{"compound": "hexagonal FeTe2", "space_group": "P63/mmc, #194", "method": "revPBE", "remark": "doubtful: it includes the strain energy of another functional's geometry", "total energy with respect to the Pnnm structure [meV per atom]": 135.4}
{"compound": "trigonal BaCd2P2", "space_group": "P-3m1, #164", "system": "same cell size and shape as BaCd2As2", "method": "GGA-PBE", "G_VRH [GPa]": 26.36, "isotropic Young's modulus in the Voigt–Reuss–Hill (VRH) scheme [GPa]": 62.99, "C11 [GPa]": 71.56, "C12 [GPa]": 13.00, "C13 [GPa]": 17.54}